According to the study of adsorption in the RPA (on RPBE's orbitals and structures), the CsCl-type AgLi (100) surface (sites: 2) has a RPA energy of CO bound to a single surface atom minus that at its lowest-energy other site of -0.01 eV. At the the study of adsorption in the RPA (on RPBE's orbitals and structures) level, the B19 RhMo (100) surface (Pmma, #51) (sites: 2) shows a RPA energy of CO bound to a single surface atom minus that at its lowest-energy other site of 0.02 eV. According to the study of adsorption in the RPA (on RPBE's orbitals and structures), the (010) surface of TaAl (Cmmm) has a RPA energy of CO bound to a single surface atom minus that at its lowest-energy other site of 0.26 eV. At the the study of adsorption in the RPA (on RPBE's orbitals and structures) level, the NiHoGe₃ (010) surface (Cmmm, #65) shows a RPA energy of CO bound to a single surface atom minus that at its lowest-energy other site of 0.18 eV. According to the study of adsorption in the RPA (on RPBE's orbitals and structures), the IrHfCa (001) surface (P4/nmm, #129) has a RPA energy of CO bound to a single surface atom minus that at its lowest-energy other site of 0.08 eV. According to the study of adsorption in the RPA (on RPBE's orbitals and structures), the BeNi₂Si (110) surface (Fm3̄m, #225) has a RPA energy of CO bound to a single surface atom minus that at its lowest-energy other site of -0.06 eV. At the the study of adsorption in the RPA (on RPBE's orbitals and structures) level, the Nb₂CAs MAX phase (0001) surface shows a RPA energy of CO bound to a single surface atom minus that at its lowest-energy other site of 0.35 eV. At the the study of adsorption in the RPA (on RPBE's orbitals and structures) level, the AgY₂Se (010) surface (Cmcm, #63) shows a RPA energy of CO bound to a single surface atom minus that at its lowest-energy other site of -0.38 eV. According to the study of adsorption in the RPA (on RPBE's orbitals and structures), the RuMo (110) surface (Cmmm, #65) has a RPA energy of CO bound to a single surface atom minus that at its lowest-energy other site of -0.31 eV. At the the study of adsorption in the RPA (on RPBE's orbitals and structures) level, the Ru (0001) surface (sites: 2) shows a RPA energy of CO bound to a single surface atom minus that at its lowest-energy other site of -0.18 eV. According to the study of adsorption in the RPA (on RPBE's orbitals and structures), the (001) surface of Pd2PbBi (Cmc21) has a RPA energy of CO bound to a single surface atom minus that at its lowest-energy other site of -0.20 eV. According to the study of adsorption in the RPA (on RPBE's orbitals and structures), the (11-20) surface of HfBeSi (P63/mmc) has a RPA energy of CO bound to a single surface atom minus that at its lowest-energy other site of 0.17 eV. According to the study of adsorption in the RPA (on RPBE's orbitals and structures), the (001) surface of ZrPd5Si (P4/mmm) has a RPA energy of CO bound to a single surface atom minus that at its lowest-energy other site of 0.22 eV and a RPA energy of H at the top site relative to its most stable non-top site of -0.17 eV. According to the study of adsorption in the RPA (on RPBE's orbitals and structures), the Al₂Ba₃Si₂ (001) surface (Immm, #71) has a RPA energy of CO bound to a single surface atom minus that at its lowest-energy other site of 0.48 eV. According to the study of adsorption in the RPA (on RPBE's orbitals and structures), the (0001) surface of Nb4AlC3 (P63/mmc) has a RPA energy of CO bound to a single surface atom minus that at its lowest-energy other site of 0.36 eV. According to the study of adsorption in the RPA (on RPBE's orbitals and structures), the AuNb₂Ta (001) surface (Cmmm, #65) has a RPA energy of CO bound to a single surface atom minus that at its lowest-energy other site of 0.71 eV. At the the study of adsorption in the RPA (on RPBE's orbitals and structures) level, the (001) surface of Sc4Ni3Si (Pmm2) shows a RPA energy of CO bound to a single surface atom minus that at its lowest-energy other site of 0.24 eV. At the the study of adsorption in the RPA (on RPBE's orbitals and structures) level, the Pd₃Sr₄Ge (001) surface (Pmm2, #25) shows a RPA energy of CO bound to a single surface atom minus that at its lowest-energy other site of 0.11 eV. According to the study of adsorption in the RPA (on RPBE's orbitals and structures), the Cu₂Rh₃Sb (112̄1) surface (P6̄2m, #189) (sites: 2) has a RPA energy of CO bound to a single surface atom minus that at its lowest-energy other site of -0.02 eV. At the the study of adsorption in the RPA (on RPBE's orbitals and structures) level, the Al₃Pd (101̄) surface (P2₁/m, #11) shows a RPA energy of CO bound to a single surface atom minus that at its lowest-energy other site of -0.21 eV and a RPA energy of H at the top site relative to its most stable non-top site of -0.05 eV. According to the study of adsorption in the RPA (on RPBE's orbitals and structures), the D024 Pt₃Hf (0001) surface has a RPA energy of CO bound to a single surface atom minus that at its lowest-energy other site of -0.08 eV. At the the study of adsorption in the RPA (on RPBE's orbitals and structures) level, the (001) surface of Nb3Ni2 (I4/mmm) shows a RPA energy of CO bound to a single surface atom minus that at its lowest-energy other site of -0.10 eV and a RPA energy of H at the top site relative to its most stable non-top site of 0.32 eV. According to the study of adsorption in the RPA (on RPBE's orbitals and structures), the Ni₄YSi (110) surface (Cmmm, #65) has a RPA energy of CO bound to a single surface atom minus that at its lowest-energy other site of -0.04 eV. According to the study of adsorption in the RPA (on RPBE's orbitals and structures), the (11-20) surface of Rh3Zn2Sb (P-3m1) has a RPA energy of CO bound to a single surface atom minus that at its lowest-energy other site of -0.13 eV.